Calculated properties

1. La3Zn2Sn (space group P4/mmm), cell parameters taken from La3Zn2Al: DFT-PBEsol density of states within about 0.2 eV of the Fermi level 0.918 states/eV per atom, Drude plasma energy (mean over directions) 3.872 eV, Drude plasma energy (in the basal plane) 3.963 eV, Drude plasma energy (along c) 3.681 eV, resistivity times mean free path, ρλ (mean over directions) 14.73 10⁻¹⁶ Ω m², resistivity times mean free path, ρλ (in the basal plane) 13.82 10⁻¹⁶ Ω m²
2. InTiAl2Sb4 (space group I-4): BLYP (remark: doubtful) density of states within about 0.2 eV of the Fermi level 0.470 states/eV per atom
3. Hg2Cu3 (space group C2/m): HISS density of states within about 0.2 eV of the Fermi level 0.228 states/eV per atom
4. Heusler ScCu2In (space group Fm-3m): r2SCAN+SOC density of states within about 0.2 eV of the Fermi level 0.341 states/eV per atom